DFT results

According to r2SCAN+rVV10, C14H10HgN6S2 in C2/c has an energy above hull of 309 meV/atom, a cohesive energy of 4.93 eV/atom, a density of 2.17 g/cm³ and a formation energy with spin-orbit coupling of 0.128 eV/atom.